formula & space group & method & m$_e$* [mₑ] \\
\hline
F2 O1 V1 & P1 & r2SCAN+U & 11.00 \\
Fr2 I6 Lu1 Na1 & Fm$\bar{3}$m & r2SCAN+rVV10 & 1.20 \\
C$_{10}$H$_{14}$O$_2$ & P2$_1$ & r2SCAN+rVV10 & 21.00 \\
Cs3 Na1 O8 W2 & P$\bar{3}$m1 & DFT (r2SCAN) & 5.40 \\
Cl1 Cs1 O6 Sb4 & P6/mmm & r2SCAN+rVV10 & 0.94 \\
Cs2 F4 O1 Ti1 & Cmcm & DFT (r2SCAN) & 18.00 \\
Br6 Cr1 Ge2 & C2/m & r2SCAN+U+rVV10 & 1.90 \\
Gd3 O8 Re1 & P2$_1$/c & DFT (r2SCAN) & 2.90 \\
Bi1 I1 S1 & P2$_1$/m & r2SCAN+rVV10 & 0.33 \\
Bi2 Ca2 Sr1 & P$\bar{3}$m1 & r2SCAN+rVV10 & 0.66 \\
Br12 Ge1 Mg5 & C2/m & r2SCAN+rVV10 & 0.78 \\
Ac1 Na1 O6 Ti2 & Imm2 & DFT (r2SCAN) & 0.85 \\
Au2 O16 S4 Sr1 & Fddd & DFT (r2SCAN) & 9.50 \\
Ba2 Bi1 O5 Sc1 & Cmc2$_1$ & DFT (r2SCAN) & 1.00 \\
ordered Sn$_{0.5}$Ge$_{0.5}$F$_3$ & Fm$\bar{3}$m & DFT (r2SCAN) & 0.54 \\
sodalite-type Cd$_4$Al$_6$O$_{12}$S & - & DFT (r2SCAN) & 0.40 \\